Computed values

Within r2SCAN+U, AlVO₃ (space group No. 161) is found to have a maximum on-site magnetic moment of 1.56 μB, a μ_0M_s of 0.50 T and an energy of the lowest non-ferromagnetic order relative to the ferromagnetic state of 8 meV per magnetic atom.
V₇CrFe₈Sb₈ (space group No. 216) was studied in r2SCAN meta-GGA, where its maximum on-site magnetic moment equals 3.22 μB, its μ_0M_s equals 0.03 T and its Fermi-level spin polarization magnitude equals 93 %.
Within r2SCAN+U, HfVO₄ (space group No. 29) (remark: the magnetic order is undecided) is found to have a maximum on-site magnetic moment of 0.78 μB, a μ_0M_s of 0.18 T and an energy of the lowest non-ferromagnetic order relative to the ferromagnetic state of 0.0 meV per magnetic atom.
Within r2SCAN meta-GGA, MnFe3Ge6 (space group P-4c2) is found to have a maximum on-site magnetic moment of 2.62 μB, a μ_0M_s of 0.06 T and a Fermi-level spin polarization magnitude of 47 %.
Within r2SCAN+U, Cu₂AsO₄ (space group No. 2) is found to have a maximum on-site magnetic moment of 0.73 μB, a μ_0M_s of 0.00 T and an energy of the lowest non-ferromagnetic order relative to the ferromagnetic state of -12 meV per magnetic atom.
Within r2SCAN+U, MnPt₃O₄ (space group No. 223) is found to have a maximum on-site magnetic moment of 4.52 μB, a μ_0M_s of 0.00 T, a Fermi-level spin polarization magnitude of 0.00 % and an energy of the lowest non-ferromagnetic order relative to the ferromagnetic state of -12 meV per magnetic atom.